A surface Zn atom (bonded to 4 O; 1.3 Å below the adsorbate-free surface's top heavy atom; one of 2 alike) beside the adsorbed product of the step O-H* + ZnMe2 → O-ZnMe* + CH4 on hydroxylated wurtzite ZnO(0001), with 5.6 bridging OH per nm² (coverage 0.92 per nm²) was studied in PBEsol ΔSCF on r2SCAN+rVV10 geometries (remark: its lab check passed, but had no case like this; the slab has an unscreened polarization field; the slab's own field lowers the top's lines by roughly 0.2 eV against the substrate's; its calibration, in a metal, may not carry over; the product may have lower forms), where its Zn 2p3/2 BE (vs. E_vac of the adsorbate-free surface, one-point calibration to experiment) equals 1024.38 eV.